Simulation summary

When O interstitial in amorphous In-Ga-Zn-O (In:Ga:Zn = 3:2:1) (at a site where it rests at charge 0 as a peroxide ion, with O bonded to In at 2.11 Å, In at 2.34 Å, In at 2.56 Å, and O bonded to In at 2.17 Å, In at 2.26 Å, In at 2.31 Å) is calculated with DD-PBE0 (remark: a learned potential made the glass; not checked against measurements, and a related check on crystals missed; one site in one model; includes a lasting rearrangement of the glass), the transition level below conduction band (0/-2) is 1.34 eV and the transition level above valence band (0/-2) is 2.02 eV.
We ran HISS on interstitial O in amorphous InGaZnO4 (cooled at 270 K/ps) (at a site where it rests at charge 0 as a peroxide ion, with O bonded to In at 2.18 Å, In at 2.21 Å, and O bonded to In at 2.11 Å) (remark: a learned potential made the glass; not checked against measurements, and a related check on crystals missed; a single hole may be bound too weakly; one site in one model) and found that its transition level below conduction band (0/-1) is 0.40 eV, its transition level below conduction band (-1/-2) is 1.92 eV, its transition level above valence band (0/-1) is 3.17 eV and its transition level above valence band (-1/-2) is 1.65 eV.
When O interstitial in amorphous In-Ga-Zn-O (In:Ga:Zn = 1:1:2) (where the defect of charge 0 is a peroxide species, each O coordinated to Zn and In, the first at 2.01 and 2.17 Å, the second at 1.97 and 2.29 Å, respectively) is calculated with HISS (remark: a learned potential made the glass; not checked against measurements, and a related check on crystals missed; a single hole may be bound too weakly; one site in one model; includes a lasting rearrangement of the glass), the transition level below conduction band (0/-1) is 0.72 eV, the transition level below conduction band (-1/-2) is 1.69 eV, the transition level above valence band (0/-1) is 2.70 eV and the transition level above valence band (-1/-2) is 1.73 eV.
When F on O's site in amorphous In-Zn oxide (In:Zn = 1:1) (at an O site originally bonded to Zn at 1.95 Å, In at 2.07 Å, Zn at 2.08 Å, In at 2.14 Å) is calculated with DD-PBE0 (remark: a learned potential made the glass; not checked against measurements; one site in one model; the ion has left its site, so it's more like an interstitial near a neutral vacancy), the transition level below conduction band (+1/-1) is -1.09 eV.
We ran r2SCAN meta-GGA on N_O in amorphous In-Ga oxide (In:Ga = 1:5) (at the position of a host O atom formerly bound to Ga (1.84 Å), Ga (1.84 Å) and Ga (1.92 Å)) (remark: a learned potential made the glass; not checked against measurements, and a related check on crystals missed; a single hole may be bound too weakly; one site in one model) and found that its transition level below conduction band (0/-1) is 0.84 eV and its transition level above valence band (0/-1) is 1.23 eV.
When nitrogen substituting for oxygen in amorphous indium gallium zinc oxide (In:Ga:Zn = 2:1:2) (O site, d(O–Zn) = 1.93, 1.93 Å and d(O–In) = 2.16, 2.22 Å in the pristine structure) is calculated with HISS (remark: a learned potential made the glass; not checked against measurements, and a related check on crystals missed; a single hole may be bound too weakly; one site in one model), the transition level below conduction band (+1/0) is 1.55 eV, the transition level below conduction band (0/-1) is 1.44 eV, the transition level above valence band (+1/0) is 1.68 eV and the transition level above valence band (0/-1) is 1.79 eV.
We ran DD-PBE0 on N on O's site in amorphous In-Ga-Zn oxide (In:Ga:Zn = 3:1:2) (at an O site originally bonded to In at 2.07 Å, In at 2.13 Å, In at 2.15 Å) (remark: a learned potential made the glass; not checked against measurements, and a related check on crystals missed; one site in one model; includes a lasting rearrangement of the glass) and found that its transition level below conduction band (+1/-1) is 0.43 eV and its transition level above valence band (+1/-1) is 2.67 eV.
When interstitial molecular O₂ in amorphous gallium zinc oxide (Ga:Zn = 1:5) (at a site beside a void where it rests at charge 0 as a triplet O2 molecule, with O bonded to Zn at 2.44 Å, and O bonded to Zn at 2.40 Å) is calculated with r2SCAN meta-GGA (remark: a learned potential made the glass; not checked against measurements, and a related check on crystals missed; one site in one model), the transition level below conduction band (0/-2) is 0.66 eV, the transition level below conduction band (0/-1) is 0.68 eV and the transition level below conduction band (-1/-2) is 0.63 eV.